Computed values

| formula | system | method | remark | transition level above valence band of In0.5Ga0.5As (-1/-2) [eV] |
|---|---|---|---|---|
| an As dangling bond (backed by one As, one Ga and one In) with added O near the interface of Al2O3 on As-terminated In0.5Ga0.5As(001) | 0.9 Å into the In0.5Ga0.5As from interface 1, the upper As-terminated (001) face of In0.5Ga0.5As against Al2O3 | TASK | one site in one model; a metastable level in HSE06; a lower structure may be missing; the passivant also bonds to other atoms; the passivant doesn't stay bonded at the defect; the defect moves or rebonds away from this site; the same calculation in HSE06 missed its lab check | 0.49 |